Computed values

r²SCAN+rVV10 gives (2,4-dimethylpentadienyl)(ethylcyclopentadienyl)ruthenium adsorbed on clean (001) surface of C54-TiSi2 (A = 1.57 nm² per cell) (remark: the adsorbed molecule has a nearly broken bond; the slab has a lower form) a shortest ruthenium–silicon distance, from the molecule to the surface of 2.35 Å, a shortest carbon–titanium distance, from the molecule to the surface of 2.20 Å, a shortest carbon–silicon distance, from the molecule to the surface of 2.02 Å, a maximum relative elongation of the molecule's Ru–C bonds on adsorption of 111 % and an adsorbate net charge from Bader analysis of -1.52 e.